First-principles data

According to r2SCAN+rVV10, Pb substituting for Bi in AgBiF4 (I4_1md) (1 in 4) has a total spin moment m_s of the cell of 1 Bohr magnetons and a highest spin moment of any atom of 0.319 Bohr magnetons.

According to BLYP, Fe substituting for Cu in delafossite AlCuO2 (R-3m) (25% Fe) has a total spin moment m_s of the cell of 3 Bohr magnetons and a highest spin moment of any atom of 2.874 Bohr magnetons.

According to vdW-DF2, Co substituting for Ga in InGaZnO4 (R3m) (1 in 4) has a total spin moment m_s of the cell of 2 Bohr magnetons and a highest spin moment of any atom of 1.671 Bohr magnetons.

At the optB88-vdW level, Co substituting for Fe in NaFeO2 (Pc) (1 in 8) shows a total spin moment m_s of the cell of 1 Bohr magnetons and a highest spin moment of any atom of 3.575 Bohr magnetons.

At the DFT (r2SCAN) level, Cr substituting for Si (site 3 of 4) in N4Si2Sn (Pm) (1 in 8) shows a total spin moment m_s of the cell of 2 Bohr magnetons.

At the HSE12s level, Sn substituting for Cr (12-fold site) in CrLaOSe2 (C2/m) (1 in 6) shows a total spin moment m_s of the cell of 15.02 Bohr magnetons and a highest spin moment of any atom of 3.231 Bohr magnetons.

At the DFT (r2SCAN) level, W substituting for Sb in Li3SbS4 (I-42m) (1 in 8) shows a total spin moment m_s of the cell of 1 Bohr magnetons and a highest spin moment of any atom of 0.525 Bohr magnetons.

At the r2SCAN+rVV10 level, Ru substituting for Ti in half-Heusler GePtTi (F-43m) (1 in 8) shows a total spin moment m_s of the cell of 4 Bohr magnetons and a highest spin moment of any atom of 2.283 Bohr magnetons.

According to MVS, Bi substituting for Ge (site 2 of 2) in ordered Sn0.25Ge0.75O2 (C2) (1 in 6) has a total spin moment m_s of the cell of 1.001 Bohr magnetons and a highest spin moment of any atom of 0.242 Bohr magnetons.

According to B3PW91, Hf substituting for Y in InSe2Y (R-3m) (1 in 7) has a total spin moment m_s of the cell of 1 Bohr magnetons and a highest spin moment of any atom of 0.475 Bohr magnetons.

At the DFT (r2SCAN) level, a neutral Sr-site vacancy in Ba6PdSr2 (Fm-3m) (36-atom cell) (remark: doubtful: the moment doesn't fit the electron count, so bands are partly filled on this k-mesh) shows a total spin moment m_s of the cell of 3.743 Bohr magnetons and a highest spin moment of any atom of 0.123 Bohr magnetons.

According to DFT (r2SCAN), a neutral Ba-site vacancy (6-fold site) in Ba4BiI5 (Immm) (30-atom cell) has a total spin moment m_s of the cell of 2 Bohr magnetons and a highest spin moment of any atom of 0.593 Bohr magnetons.

According to DFT (r2SCAN), the neutral W self-interstitial in MoSe2Te4W2 (P-6m2) (36-atom cell) (remark: doubtful: the moment doesn't fit the electron count, so bands are partly filled on this k-mesh) has a total spin moment m_s of the cell of 0.889 Bohr magnetons and a highest spin moment of any atom of 0.195 Bohr magnetons.

According to DD-r2SCANH, neutral antisite Bi on the Ca sublattice (site 2 of 2) in AuBi5Ca8 (I-4) (28-atom cell) has a total spin moment m_s of the cell of 1 Bohr magnetons and a highest spin moment of any atom of 0.160 Bohr magnetons.

At the r2SCAN+D4 level, neutral antisite Br on the Hg sublattice in Ag2Br4Hg (I-42m) (35-atom cell) shows a total spin moment m_s of the cell of 0.977 Bohr magnetons and a highest spin moment of any atom of 0.089 Bohr magnetons.

According to DFT (r2SCAN), Sb substituting for Se (site 1 of 2) in Ag2B2SSe3 (C2) (1 in 12) has a total spin moment m_s of the cell of 1 Bohr magnetons and a highest spin moment of any atom of 0.271 Bohr magnetons.

At the hybrid DFT (HSE06) level, C substituting for N (site 5 of 6) in Al2N8Zn3Zr3 (Cm) (1 in 16) shows a total spin moment m_s of the cell of 1 Bohr magnetons and a highest spin moment of any atom of 0.340 Bohr magnetons.

At the DFT (PBEsol) level, N substituting for S (site 5 of 6) in Cd3HgS6Zn2 (P3m1) (1 in 18) (remark: doubtful) shows a total spin moment m_s of the cell of 0.287 Bohr magnetons and a highest spin moment of any atom of 0.034 Bohr magnetons.

At the DFT (r2SCAN) level, O substituting for N (site 2 of 3) in Mg3CrN4 (Pmn21) (1 in 16) shows a total spin moment m_s of the cell of 1 Bohr magnetons and a highest spin moment of any atom of 0.836 Bohr magnetons.

According to r2SCAN+rVV10, Ac4Mg2NNi2O11 (Pm) (far pair) has a total spin moment m_s of the cell of 2 Bohr magnetons and a highest spin moment of any atom of 0.628 Bohr magnetons.

According to DFT-LDA, a neutral Al-site vacancy in AlNaP2S6 (Fdd2) (40-atom cell) has a total spin moment m_s of the cell of 0.997 Bohr magnetons and a highest spin moment of any atom of 0.236 Bohr magnetons.

At the mTASK level, Mn substituting for W in hexagonal O3W (P6/mmm) (1 in 6) shows a total spin moment m_s of the cell of 1 Bohr magnetons and a highest spin moment of any atom of 3.080 Bohr magnetons.

According to DFT-LDA, Lu substituting for vanadium in B2 RuV (25% Lu) (remark: doubtful) has a total spin moment m_s of the cell of 0.000 Bohr magnetons and a highest spin moment of any atom of 0.000 Bohr magnetons.

According to HISS, Ga substituting for Cr in B1 CrN (1 in 16) (remark: not the ground state; doubtful) has a total spin moment m_s of the cell of 45 Bohr magnetons.